At the DFT (LDA) level, a neutral missing nitrogen atom (site 3 of 4) in Sc2YN3 in P2/m, monoclinic (simulation box of 24 atoms) shows a theoretical HOMO-LUMO energy gap ΔE_HL of 0.000 eV.
According to MS2, KCdSb in P4/nmm has a theoretical HOMO-LUMO energy gap ΔE_HL of 0.000 eV.
According to DFT (LDA), arsenic substituting for sulfur (next to 3 Ti) in TiSnS4 in P-3m1, trigonal (25% As substitution) has a theoretical HOMO-LUMO energy gap ΔE_HL of 0.000 eV.
At the DFT-PBEsol level, a neutral S vacancy in Pb3S2Se in P-3m1 (24-atom cell) shows a theoretical HOMO-LUMO energy gap ΔE_HL of 0.000 eV.
At the HSEsol level, a neutral missing thallium atom in AlTlF4 in I4/mcm, tetragonal (simulation box of 24 atoms) (remark: doubtful: a missing or small moment may come from starting with too little spin, or none) shows a theoretical HOMO-LUMO energy gap ΔE_HL of 0.000 eV, a M_tot per cell of 0.000 Bohr magnetons and a largest on-site spin moment of 0.000 Bohr magnetons.
At the DFT-PBE level, a neutral antimony antisite on the indium site (site 1 of 6) in In6P4SbAs in Pm, monoclinic (simulation box of 24 atoms) shows a theoretical HOMO-LUMO energy gap ΔE_HL of 0.000 eV.
According to HSE06@PBE, P substituting for O in LiAlC2O6 in R-3 (1 in 24) has a theoretical HOMO-LUMO energy gap ΔE_HL of 2.481 eV, a M_tot per cell of 1 Bohr magnetons and a largest on-site spin moment of 0.318 Bohr magnetons.
According to revPBE+D3(BJ), germanium substituting for arsenic in In4P3As in R3m, rhombohedral (1/4 substitution) (remark: doubtful: the moment doesn't fit the electron count, so bands are partly filled on this k-mesh) has a theoretical HOMO-LUMO energy gap ΔE_HL of 0.000 eV.
According to DFT-PBE, Bi substituting for Se (site 6 of 6) in HfZrSnSe6 in P3m1 (1 in 24) (remark: doubtful: the moment doesn't fit the electron count, so bands are partly filled on this k-mesh) has a theoretical HOMO-LUMO energy gap ΔE_HL of 0.000 eV.
At the PBE+D3(BJ) level, a neutral indium antisite on the antimony site in In2PSb in P-4m2, tetragonal (simulation box of 32 atoms) shows a theoretical HOMO-LUMO energy gap ΔE_HL of 0.000 eV.
At the rev-vdW-DF2 level, Nb substituting for Mo (next to 3 Se and 3 Te) in MoSeTe in P-6m2 (25% Nb) (remark: doubtful: the moment doesn't fit the electron count, so bands are partly filled on this k-mesh) shows a theoretical HOMO-LUMO energy gap ΔE_HL of 0.000 eV.
At the rev-vdW-DF2 level, Sb substituting for Ge in rutile GeO2 in P42/mnm (25% Sb) shows a theoretical HOMO-LUMO energy gap ΔE_HL of 0.000 eV.
At the PBE+D3 level, Zn substituting for In in In2SbAs in P-4m2 (25% Zn) shows a theoretical HOMO-LUMO energy gap ΔE_HL of 0.000 eV.
At the DFT (LDA) level, arsenic substituting for silicon (next to 1 Ge and 3 Si) in Sn2Ge3Si3 in P3m1, trigonal (16.7% As substitution) shows a theoretical HOMO-LUMO energy gap ΔE_HL of 0.000 eV.
At the r2SCAN+rVV10 level, a neutral Mn-on-Mo antisite in MnMoO4 in P2/c (24-atom cell) (remark: not the ground state) shows a theoretical HOMO-LUMO energy gap ΔE_HL of 0.000 eV.
At the HSE06@PBE level, carbon substituting for nitrogen (next to 2 Ge and 1 Si) in Ge3Si3N8 in R3, rhombohedral (1/16 substitution) shows a theoretical HOMO-LUMO energy gap ΔE_HL of 2.256 eV, a M_tot per cell of 1 Bohr magnetons and a largest on-site spin moment of 0.233 Bohr magnetons.